At the HSE06 hybrid DFT level, monoclinic CaGa2O4 in P21 shows a lowest zone-center optical phonon frequency (negative if imaginary) of 68.02 cm-1.